Computed values

DFT (r2SCAN) run on SrMg2PtGa (I4mm) finished: formation energy from the elements = -0.6 eV atom⁻¹
hybrid DFT (HSE06) run on BaRh2B2 (#139) (remark: doubtful: it includes the strain energy of another functional's geometry) finished: formation energy from the elements = -0.6 eV atom⁻¹
PBEsol+D3(BJ) run on Cs2Li2SnO4 (#12) (remark: doubtful: it includes the strain energy of another functional's geometry) finished: formation energy from the elements = -1.8 eV atom⁻¹
DFT (r2SCAN) run on ordered Ge0.625Si0.375 (#8) finished: formation energy from the elements = 0.0 eV atom⁻¹
DFT (PBEsol) run on Cu6SnTeSe4S4 (#44) finished: formation energy from the elements = -0.1 eV atom⁻¹
PET-OMat-S (machine-learned potential) run on Ti6Zn4AlCd (#12) finished: formation energy from the elements = -0.2 eV atom⁻¹
AM05 run on ordered Cs0.75Rb0.25PbI3 (#6) (remark: doubtful: it includes the strain energy of another functional's geometry) finished: formation energy from the elements = -1.1 eV atom⁻¹
DFT (PBEsol) run on MgHg2Zn2S5 (R3m) finished: formation energy from the elements = -0.7 eV atom⁻¹
hybrid DFT (HSE06) run on BaMnSnSb (Cmcm) finished: formation energy from the elements = -0.6 eV atom⁻¹
vdW-DF-cx run on ordered Zn1.5Cd0.5GaPN4 (#1) (remark: doubtful: it includes the strain energy of another functional's geometry) finished: formation energy from the elements = -0.6 eV atom⁻¹
BEEF-vdW run on CaLaPd (#63) finished: formation energy from the elements = -0.5 eV atom⁻¹
RPA@r2SCAN run on Pt4SO3 (#121) finished: formation energy from the elements = -0.4 eV atom⁻¹
hybrid DFT (HSE06) run on TaMoSi2P2 (#99) (remark: doubtful: it includes the strain energy of another functional's geometry) finished: formation energy from the elements = -0.5 eV atom⁻¹
DFT (PBEsol) run on SrNiSO6 (#149) finished: formation energy from the elements = -1.6 eV atom⁻¹
PET-OMat-S+D3(BJ) (machine-learned potential) run on ordered In0.25Ga0.25Al0.5P (#111) finished: formation energy from the elements = -0.4 eV atom⁻¹
DFT (LDA) run on ordered HgS0.25Se0.25Te0.5 (#160) finished: formation energy from the elements = -0.1 eV atom⁻¹
DFT (r2SCAN) run on Hf2InN (#194) finished: formation energy from the elements = -1.1 eV atom⁻¹
DFT (PBEsol) run on TaZrN2 (Pmc21) finished: formation energy from the elements = -1.1 eV atom⁻¹
hybrid DFT (HSE06) run on AlGa2Ge (P4/mmm) (remark: doubtful: it includes the strain energy of another functional's geometry) finished: formation energy from the elements = 0.2 eV atom⁻¹
hybrid DFT (HSE06) run on VTi3Si2Ge2 (#47) (remark: doubtful: it includes the strain energy of another functional's geometry) finished: formation energy from the elements = -0.5 eV atom⁻¹
vdW-DF3-opt1 run on Y4Au3Li (P4/mmm) finished: formation energy from the elements = -0.7 eV atom⁻¹
DFT (r2SCAN) run on RbCuSe (#194) finished: formation energy from the elements = -0.8 eV atom⁻¹
DFT (PBEsol) run on Hf4Nb4InSn (Cmmm) finished: formation energy from the elements = -0.2 eV atom⁻¹
DFT (r2SCAN) run on NbTi3C2N2 (#139) finished: formation energy from the elements = -1.4 eV atom⁻¹